Calculated properties

Q: What does r2SCAN+rVV10 give for CuPtSe₄ (C2/m, no. 12)?
A: The reflectivity for light of wavelength 450 nm is 60 %, the reflectivity for light of wavelength 550 nm is 64 %, the reflectivity for light of wavelength 633 nm is 65 % and the reflectivity for light of wavelength 650 nm is 64 %.

Q: What does r2SCAN meta-GGA give for MgHfPt2 (P4/mmm)?
A: The reflectivity for light of wavelength 450 nm is 39 %, the reflectivity for light of wavelength 550 nm is 50 %, the reflectivity for light of wavelength 633 nm is 60 % and the reflectivity for light of wavelength 650 nm is 61 %.

Task: estimate the r2SCAN meta-GGA result for RaHg₅ (P6/mmm, no. 191).
Answer: reflectivity for light of wavelength 450 nm 52 %, reflectivity for light of wavelength 550 nm 46 %, reflectivity for light of wavelength 633 nm 49 % and reflectivity for light of wavelength 650 nm 48 %

Task: estimate the r2SCAN meta-GGA result for MgCu₄Al (F-43m, no. 216).
Answer: reflectivity for light of wavelength 450 nm 59 %, reflectivity for light of wavelength 550 nm 68 %, reflectivity for light of wavelength 633 nm 68 % and reflectivity for light of wavelength 650 nm 66 %

Q: What does r2SCAN meta-GGA give for IrGaAl4 (I41/amd)?
A: The reflectivity for light of wavelength 450 nm is 48 %, the reflectivity for light of wavelength 550 nm is 39 %, the reflectivity for light of wavelength 633 nm is 43 % and the reflectivity for light of wavelength 650 nm is 47 %.

Q: What does r2SCAN meta-GGA give for TiNiCu₂ (F-43m, no. 216)?
A: The reflectivity for light of wavelength 450 nm is 51 %, the reflectivity for light of wavelength 550 nm is 55 %, the reflectivity for light of wavelength 633 nm is 61 % and the reflectivity for light of wavelength 650 nm is 60 %.

Task: estimate the r2SCAN meta-GGA result for Pd₆AgSb (P4/mmm, no. 123).
Answer: reflectivity for light of wavelength 450 nm 57 %, reflectivity for light of wavelength 550 nm 60 %, reflectivity for light of wavelength 633 nm 65 % and reflectivity for light of wavelength 650 nm 64 %

Task: estimate the r2SCAN meta-GGA result for WNi₃ (Pmmn, no. 59).
Answer: reflectivity for light of wavelength 450 nm 63 %, reflectivity for light of wavelength 550 nm 62 %, reflectivity for light of wavelength 633 nm 61 % and reflectivity for light of wavelength 650 nm 61 %